* the reaction HCN* → CH* + N* on Si-terminated TiSi(210) (axes b < c < a): r2SCAN+rVV10//rev-vdW-DF2 (remark: not checked against measurements) reaction energy (each species adsorbed separately) -0.67 eV
* monoclinic ZrO2 [P21/c], Te_{O}, O site surrounded by 3 Zr atoms averaging 2.09 Å away, m_tot(q = +8) = 0 μB, m_tot(q = +7) = 1 μB: DD-r2SCAN (remark: it has rearranged away from the named sites; one charge is never the lowest (negative U); an unsure charge correction; such values missed their lab check) vertical emission energy if radiative (electron capture at charge +8) 1.48 eV
* gaseous SiH(NH2), name: amidohydridosilicon: ωB97M-V//ωB97X-D3(BJ) (remark: more diffuse functions might bind the anion more; the ion is at best metastable) Si 3p share of the extra electron's orbital in the relaxed anion 85 %, N 2p share of the extra electron's orbital in the relaxed anion 8 %, share of the extra electron's orbital in the relaxed anion that lies outside the free atoms' occupied shells 7 %, root-mean-square radius of the extra electron's orbital in the relaxed anion 2.4 Å
* AlRh [Pm-3m], substitutional V on the Al sublattice at an anti-phase boundary on (110), fault vector 1/2[1-11], slid laterally off the ideal configuration: r²SCAN Bader charge of V (on the site nearest the fault plane) 1.23 e, distance from V to its nearest atom (on the site nearest the fault plane) 2.465 Å, Bader charge of V (far from the fault) 1.13 e, distance from V to its nearest atom (far from the fault) 2.611 Å, relaxation volume (far from the fault) 2.1 Å³
* the reactant complex of the gas-phase reaction HfCl4 + Si(OOH)(OSiH3)3 → Hf(OOSi(OSiH3)3)Cl3 + HCl, singlet; second reactant: a molecular model of a hydroperoxide; surface modeled: silica: PW6B95-D3(BJ)//ωB97X-D3(BJ) (remark: not checked against measurements) enthalpy at 298 K relative to the separated reactants -89.4 kJ/mol
* an isolated pair of neutral Mo and Pb atoms, lowest electronic state found: scalar-relativistic r2SCAN highest occupied orbital energy (1.5 Å apart) -3.67 eV, highest occupied orbital energy (1.6 Å apart) -3.82 eV, highest occupied orbital energy (1.8 Å apart) -4.38 eV, highest occupied orbital energy (2 Å apart) -4.76 eV, highest occupied orbital energy (2.2 Å apart) -4.49 eV, highest occupied orbital energy (2.4 Å apart) -4.30 eV
* bare α-Al2O3(0001), ordered monolayer of the amine C8H19N (R-NH2 → RNH2*, R = octyl): r2SCAN+rVV10 on rev-vdW-DF2 geometries (remark: not checked against measurements; a small difference, which magnifies errors) reaction energy per added molecule (on going from 2.56 to 3.41 per nm², negative if favourable) -1.9 eV, reaction energy per added molecule (on going from 3.41 to 5.11 per nm², negative if favourable) -1.6 eV
* reaction SiBr* → Br* + Si* on Si-terminated C49-TiSi2(021) (axes a < c < b): RPBE//rev-vdW-DF2 activation barrier from the adsorbed reactant 0.61 eV
* the aqueous cleavage of the Si-O bond of Si(CH2NH2)(OH)2-OSiH3 (a cluster model of a low-k film or a silane's monolayer) by OH⁻, 3 further explicit waters, etchant at 1 mol/L, associative path: ωB97M-V/SMD//B3LYP-D4 (remark: this method missed its lab check) Gibbs energy barrier at 25 °C (largest rise from the reactants or any minimum reached first) 60.1 kJ/mol, log10 of the Eyring rate per bond in s⁻¹ (25 °C, 1 mol/L of etchant) 2.3, log10 of the second-order Eyring rate constant per bond in L mol⁻¹ s⁻¹ (25 °C, dilute limit) 8.8
* an isolated pair of neutral Fe and Cd atoms, lowest electronic state found: scalar-relativistic r2SCAN highest occupied orbital energy (2.2 Å apart) -3.88 eV, highest occupied orbital energy (2.4 Å apart) -3.61 eV, highest occupied orbital energy (2.6 Å apart) -3.46 eV
* Si(001) with an overlayer of SiO2 (model 2), O vacancy (charge 0; 1.4 Å into the amorphous SiO2 from the interface; nearest its centre are Si at 1.1 Å, Si at 1.4 Å and O at 2.2 Å) in a stack: PBEsol on HSE06 geometries (remark: atoms' shifts narrowly missed their lab check; one small model of the interface) initial-state Si 2p binding-energy shift caused by the defect (one atom 1.1 Å from the defect's centre) -0.07 eV, initial-state Si 2p binding-energy shift caused by the defect (one atom 1.4 Å from the defect's centre) -0.24 eV, initial-state O 1s binding-energy shift caused by the defect (one atom 2.2 Å from the defect's centre, the lower in value of 2 sorts there) 0.01 eV, initial-state O 1s binding-energy shift caused by the defect (one atom 2.2 Å from the defect's centre, the higher in value of 2 sorts there) 0.13 eV, initial-state O 1s binding-energy shift caused by the defect (one atom 2.4 Å from the defect's centre) 0.07 eV, initial-state O 1s binding-energy shift caused by the defect (one atom 2.5 Å from the defect's centre) 0.02 eV
* interstitial chlorine in amorphous indium gallium zinc oxide (In:Ga:Zn = 5:1:3), site where the -1 charge state is a chloride anion, Cl coordinated to three In atoms at 2.71, 2.76 and 2.85 Å, EF at the conduction band edge, with respect to 1/2 Cl2: DD-PBE0 (remark: a learned potential made the glass; not checked against measurements; one site in one model) formation energy (charge -1) -1.41 eV
* gaseous MnI3, name: manganese triiodide: ωB97X-D3(BJ) zero-point energy 0.052 eV
* benzene adsorbed on α-quartz SiO2(0001) with 9.7 geminal silanols per nm², coverage 0.70 per nm², intact: rev-vdW-DF2//r2SCAN+rVV10 (remark: the same calculation in r2SCAN+rVV10 missed its lab check) adsorption energy (negative if bound) -0.29 eV
* amorphous Si3N4 film surface with NH2 and NH site densities of 4.3 and 4.3 nm⁻², respectively, reaction Mo(CO)6 → Mo(CO)5* + CO at a full inhibitor layer of CF3COOH (bound by CF3COOH + NH2* → C2O2F3* + NH3; 3.4 per nm²), supercell area 1.16 nm², p_gas = 10 Pa: transition-state theory on rev-vdW-DF2//r2SCAN+rVV10 (remark: not checked against measurements; from a constrained structure, not a true saddle; its edge-sharing tetrahedra may be unusually reactive; one patch of a glass that a learned potential made; the slab has a lower form; with estimated vibrations) log10 of the rate constant of the reaction from the adsorbed state in s⁻¹ (250 °C) -6.8
* an isolated pair of neutral Ni and Pb atoms, lowest electronic state found, relative to the separate atoms: scalar-relativistic ωB97M-V (remark: not checked against measurements) interaction energy (0.35 Å apart) 8088.9 eV, interaction energy (0.4 Å apart) 5537.5 eV, interaction energy (0.45 Å apart) 3918.8 eV, interaction energy (0.5 Å apart) 2824.7 eV, interaction energy (0.6 Å apart) 1495.7 eV, interaction energy (0.7 Å apart) 833.0 eV
* gas-phase reaction MoCl5 + cyclo[CH2SiH2CH2SiH2] → Mo(CH2SiH2CH2SiH2Cl)Cl4, second reactant: a molecular model of a carbosilane ring of two Si; surface modeled: a low-k organosilicate: r2SCAN-D4//ωB97X-D3(BJ) (ωB97X-V for some structures) (remark: not checked against measurements) activation enthalpy at 298 K (from separated reactants, doublet path) 79.5 kJ/mol
* Mo(NH3)Cl3 adsorbed on Mo/N-terminated β-Mo2N(001): rev-vdW-DF2 (remark: some starts fell apart, so it may be short-lived) shortest bond from adsorbate Mo to surface Mo 2.30 Å, shortest bond from adsorbate Cl to surface Mo 2.44 Å, longest Mo-Cl bond length within the adsorbate 2.85 Å, Mo-N bond length within the adsorbate 2.25 Å, longest N-H bond length within the adsorbate 1.03 Å
* a-SiO2/a-InGaZnO4 interface with a nearby oxygen vacancy, 0.8 Å into the amorphous InGaZnO4 from interface 1, total charge 0, reaction: among the atoms of the O vacancy + H2, a step that breaks Ga-H, In-O, In-O, In-Si and O-H and forms Ga-H, In-O, In-O and Si-H: r²SCAN (remark: one path at one site in one model; a more direct path may be much lower; only H's modes are counted, with one too many at the saddle; not checked against measurements) zero-point correction to the forward barrier (with hydrogen) -0.097 eV, zero-point correction to the forward barrier (with deuterium) -0.069 eV, zero-point correction to the reverse barrier (with hydrogen) -0.031 eV, zero-point correction to the reverse barrier (with deuterium) -0.022 eV, zero-point correction to the reaction energy (with hydrogen) -0.066 eV, zero-point correction to the reaction energy (with deuterium) -0.047 eV
* diamond cubic Si [Fd-3m], Al_{Si}, charge -1, Td symmetry, atom: the defect's Al, with 4 Si as neighbours: HSE06 at r2SCAN's lattice single-atom (Einstein) wavenumber (stiffest axis, with all other atoms held, 64-site cell, one k-point) 352 cm-1
* the gas-phase ion-pair formation e⁻ + MnOF2 → MnF2⁺ + O⁻ + e⁻: r2SCAN-D4//ωB97X-D3(BJ) (remark: not checked against measurements) thermochemical threshold energy at 0 K 12.71 eV
* TaC [Fm-3m], B randomly substituted for C, concentration 6% on the carbon sublattice, 2.9 per 100 sites overall, frozen ions, orientationally averaged: PBEsol + Kubo-Greenwood (remark: not checked against measurements; the extrapolation to zero broadening is over 20% unsure) residual resistivity 2.0 μΩ cm, residual resistivity per defect concentration 0.69 μΩ cm per % of sites
* isolated neutral Kr–Ba diatomic system, lowest electronic state found, relative to the separated-atom limit: scalar-relativistic r2SCAN (remark: not checked against measurements) interaction energy (1.4 Å apart) 66.36 eV, interaction energy (1.5 Å apart) 48.17 eV, interaction energy (1.6 Å apart) 35.00 eV, interaction energy (1.8 Å apart) 18.32 eV, interaction energy (2 Å apart) 9.616 eV, interaction energy (2.2 Å apart) 4.995 eV
* zinc-blende BP [F-43m], W on B's site, charge -1, no free-carrier scattering: PBEsol (partly with r2SCAN force constants) + T-matrix and Boltzmann transport (remark: the same calculation in r2SCAN missed its lab check on dopants that give free carriers; from a small supercell, whose images affect the defect strongly) lattice thermal conductivity at 300 K (1e17 defects/cm³) 487 W/(m K), lattice thermal conductivity at 300 K (1e18 defects/cm³) 444 W/(m K), lattice thermal conductivity at 300 K (1e19 defects/cm³) 298 W/(m K), lattice thermal conductivity at 300 K (1e20 defects/cm³) 110 W/(m K)